Simulation summary

## N6 Sc8 Zr1 (R-3, no. 148), pair: Sc Zr
PET-MAD, in a cluster expansion on structures that the potential relaxed and DFT didn't results
remark: not scaled to DFT
antisite defect fraction xAS(1000 K) from a DFT-scaled MLFF cluster expansion: 85.3 %
chemical ordering energy from a cluster expansion fitted to a machine-learning potential and rescaled to DFT: 2 meV atom⁻¹